In experiments on MgO (Fm-3m), the cohesive energy is 1000 kJ/mol. In experiments on MgO (periclase, cubic, Fm-3m), the density is 3.6 g/cm³. When h-MgO in P63/mmc, No. 194 is calculated with r2SCAN meta-GGA, the D_calc is 3.04 g/cm^3 and the cohesive energy is 5.19 eV atom⁻¹.
When Mn4LiGe3Te8 in P4mm, No. 99 is calculated with r2SCAN meta-GGA, the D_calc is 5.24 g/cm^3, the cohesive energy is 3.15 eV atom⁻¹ and the total density of states (TDOS) at EF is 0.26 per eV per atom.
We ran r2SCAN meta-GGA on GaFeCo2 in Fm-3m, No. 225 and found that its D_calc is 8.88 g/cm^3, its formation energy with respect to competing phases is -14 meV per atom, its cohesive energy is 4.48 eV atom⁻¹ and its total density of states (TDOS) at EF is 0.34 per eV per atom.
When Tc2Y in P41212, No. 92 is calculated with r2SCAN meta-GGA, the D_calc is 8.53 g/cm^3, the formation energy with respect to competing phases is 33 meV per atom, the cohesive energy is 5.69 eV atom⁻¹ and the total density of states (TDOS) at EF is 1.04 per eV per atom.
When Hf2Zr5NbN8 in Immm is calculated with r2SCAN meta-GGA, the D_calc is 8.97 g/cm^3, the formation energy with respect to competing phases is 55 meV per atom, the cohesive energy is 7.21 eV atom⁻¹ and the total density of states (TDOS) at EF is 0.33 per eV per atom.
When Cu3AgO2 in R-3m, No. 166 is calculated with r2SCAN+U, the D_calc is 6.49 g/cm^3.
When ordered Ga0.25Al0.75P in P3m1, No. 156 is calculated with r2SCAN+rVV10, the D_calc is 2.80 g/cm^3, the formation energy with respect to competing phases is 8 meV per atom and the cohesive energy is 4.22 eV atom⁻¹.
When TiFeTe in F-43m, No. 216 is calculated with r2SCAN+rVV10, the D_calc is 7.77 g/cm^3, the formation energy with respect to competing phases is 129 meV per atom and the cohesive energy is 4.55 eV atom⁻¹.